Computed values

Fe8Co7Ni (P4/mmm) (+1% biaxial strain in the (001) plane) was studied in vdW-DF-cx, where its magnetization M equals 2.23 μB/atom.
Ni2Cu2N (P4/mmm) (-0.8% uniaxial strain along [110]) was studied in GGA-PBE, where its magnetization M equals 0.08 μB/atom.
PtCoPd (P3m1) (on the lattice of FeCoPd) was studied in GGA-PBE, where its magnetization M equals 0.84 μB/atom.
MnCoNi2 (Pmmm) was studied in GGA-PBE, where its magnetization M equals 0.00 μB/atom.